{"compound": "W on In's site near the interface of amorphous Al2O3 on amorphous In3GaZn2O8", "system": "2.5 Å into the amorphous In3GaZn2O8 from interface 1", "method": "r2SCAN", "remark": "one site in one model; shallow levels aren't counted", "charge state stable throughout the band gap of amorphous In3GaZn2O8 [e]": 3}
{"compound": "Ge on In's site near the interface of amorphous HfO2 on amorphous In3GaZn2O8", "system": "3.3 Å into the amorphous In3GaZn2O8 from interface 1", "method": "r2SCAN", "remark": "one site in one model; shallow levels aren't counted", "charge state stable throughout the band gap of amorphous In3GaZn2O8 [e]": 1}